Simulation summary

Crystal, System, Functional, Remark, Formation energy of the Ru vacancy [eV], Formation energy of the Ru self-interstitial [eV]
Ru self-diffusion along the Σ7 (21-30)[0001] symmetric tilt grain boundary in hcp Ru, -, r2SCAN meta-GGA, this method missed its lab check, 1.24, 1.36
Ru self-diffusion along the coincidence interface of Ru(0001) with Si-terminated 3C-SiC(111), "4:3 surface unit cells, twist angle 30°, in-plane strain in SiC of 1.4% and 1.4%", r2SCAN meta-GGA, this method missed its lab check; an idealized interface, 1.96, 3.30